[DFT-PBEsol] bare Si(100), with buckled dimers (p(2×2)), band of the Si-Cl stretch of Cl bonded to Si (mixed with the motion of the slab's own bonds; one mode per cell) at the reacting site after the step HfCl4 → HfCl3* + Cl*, 1.2 nm² cell (remark: not checked against measurements; the product may have lower forms; rough, from few k-points): infrared intensity (per cell, summed over both in-plane directions) = 37 km/mol
[r²SCAN-D4//ωB97X-D3(BJ)] the gas-phase ion-pair formation e⁻ + AlFCl2 → AlCl2⁺ + F⁻ + e⁻ (remark: not checked against measurements): thermochemical threshold energy at 0 K = 11.13 eV
[PBEsol ΔSCF on r²SCAN+rVV10 geometries] dried amorphous SiO2, with strained, exposed Si and 1.4 free OH per nm², C atom (bonded to H, 2 C and Hf; one of 5 alike) of intact adsorbed HfCp(NMe2)3, coverage 0.69 per nm² (remark: its lab check passed, but had no case like this; one small patch, and a learned potential made the glass; the surface is metastable, as it has a lower form; partly dissociated, with a bond stretched by over 18%): core-level C 1s binding energy (from the vacuum level of the adsorbate-free surface, calibrated to one measured line) = 291.00 eV
[r²SCAN+rVV10] non-crystalline SiCN hydrogenated to 39 at.% H (cell formula Si36N22C28H54), one Xe atom, in the ring of 12 Si, 5 C and 7 N atoms forming one cell's bottleneck, centered 1.47 Å from the closest atom of the undeformed glass, with a closest contact of 2.54 Å between Xe and H (remark: not checked against measurements; the glass is a bond-switching model): barrier to permeation (highest point of the easiest path through the glass, relative to the free gas) = 3.11 eV, barrier to diffusion (highest point of the easiest path through the glass, relative to the lowest site) = 3.50 eV, zero-point correction to the barrier to permeation = 0.02 eV
[HSE06 on r²SCAN geometries] potassium interstitial in amorphous Ta2O5, EF at midgap (remark: not checked against measurements; a learned potential made the glass): most stable charge state = 1 e
[r²SCAN on rescaled PBEsol geometries] Co [P63/mmc], unsupported nanowire of diameter 0.58 nm with its axis along [0001], made, 10 atoms/cell, competing magnetic order, max. local moment 2.08 μB, net 20.2 μB/cell (remark: not checked against measurements; a lower magnetic state may have been missed; another spin state competes): ballistic conductance per cross-sectional area (300 K, current along the wire) = 1.54 ×10¹⁵ S/m²
[ωB97X-D3(BJ)] gaseous ZrCl4(PMe3)⁺, doublet, cation of: tetrachloro(trimethylphosphine)zirconium: shortest Zr-Cl distance (center to ligand) = 2.283 Å, longest Zr-Cl distance (center to ligand) = 2.326 Å, Zr-P distance = 3.355 Å, smallest Cl-Zr-Cl angle = 107 degrees, largest Cl-Zr-Cl angle = 112 degrees, smallest Cl-Zr-P angle = 68 degrees
[rev-vdW-DF2] SiF3I(a) → SiF3(a) + I(a) on the Si-terminated (10-12) face of NbSi2 (remark: this method missed its lab check): activation barrier from the adsorbed reactant = 0.13 eV, energy of the transition state relative to the gas-phase reactant = -0.22 eV